Calculated properties

| compound | system | method | remark | result |
|---|---|---|---|---|
| a bilayer of H-WSeTe (Se-W-Te from the bottom) in AbA CaC stacking | sites lettered from the bottom, anions in capitals | HSE06-D3(BJ) on r²SCAN+rVV10 geometries | not checked against measurements; sensitive to the layer spacing, which this method didn't relax | stacking energy relative to AbA BcB 15.61 meV per unit cell |
| AbA AbA WSSe bilayer, upper layer S-W-Se and lower layer Se-W-S (bottom to top) | in-plane lattice strained +4% along both axes, site letters run upward, cations lowercase and anions uppercase | optB86b-vdW | not checked against measurements; sensitive to the choice of valence shells | stacking energy relative to AbA BcB 83.22 meV per unit cell; interlayer distance between facing atomic planes 3.633 Å |